Computed values

formula & case & method & remark & total intrinsic atomic orbital charge on the outer waters [e] \\
\hline
aqueous [Hf(NO3)(OH)3(H2O)3] & capped octahedral, singlet, ligand bound by 1 O; ligand, in any protonation state: nitrate & ωB97M-V/SMD//B3LYP-D4 with 12 explicit outer waters & - & -0.04 \\
[Ga(C2H2O2S)(H2O)4]+ in water & octahedral, singlet, ligand bound by 1 carboxyl O and 1 thiol S; ligand, in any protonation state: thioglycolate & ωB97M-V/SMD//B3LYP-D4 with 12 explicit outer waters & - & 0.46 \\
[Zn(H2P2O7)(H2O)4]⁰(aq) & octahedral, singlet, ligand bound by 2 phosphoryl O, protonated at phosphoryl O ×2; ligand, in any protonation state: pyrophosphate & ωB97M-V/SMD//B3LYP-D4 with 12 explicit outer waters & - & 0.18 \\
[In(HO2)3(H2O)3]⁰(aq) & octahedral, singlet, ligand bound by 3 O, protonated at O ×3; ligand, in any protonation state: peroxide & ωB97M-V/SMD//B3LYP-D4 with 12 explicit outer waters & - & 0.02 \\
aqueous [Zn(SO3)(H2O)5] & octahedral, singlet, ligand bound by 1 O; ligand, in any protonation state: sulfite & ωB97M-V/SMD//B3LYP-D4 with 12 explicit outer waters & - & 0.05 \\
aqueous-phase [Fe(NH3)2(OH)(H2O)3]2+ & spin-5/2 octahedral complex & ωB97M-V/SMD//B3LYP-D4 with 12 explicit outer waters & - & 0.40 \\
aqueous-phase [Co(C3H3N2)(H2O)5]2+ & octahedral, quintet, ligand bound by 1 ring N; ligand, in any protonation state: imidazole & ωB97M-V/SMD//B3LYP-D4 with 12 explicit outer waters & a ligand is largely a radical, so the oxidation state is only formal & 0.49 \\
[Cu(C2H3O2)(H2O)5]+ in water & octahedral, doublet, ligand bound by 1 carboxyl O; ligand, in any protonation state: acetate & ωB97M-V/SMD//B3LYP-D4 with 12 explicit outer waters & - & 0.24 \\